Calculated properties

At the level of a mean-field microkinetic model on rev-vdW-DF2 (worse than guessing on published processes), thermal ALD of TaN on N-terminated ε-TaN(10-11) from Ta(N(CH3)2)5, then N2H4 (doses: 10 Pa for 2 s then 100 Pa for 10 s, with 5 s purges) (remark: this model missed its lab check; the model lacks some of a nitride's states, so a lack of growth may be false; the model has no sink for the precursor's carbon, so any that stays limits growth; no growth of TaN, with solid C favoured; that may be false, as this functional puts deposition too far uphill) shows a net N growth per cycle (200 °C) of 0.00 atoms/nm² and a net Ta growth per cycle (200 °C) of 0.00 atoms/nm².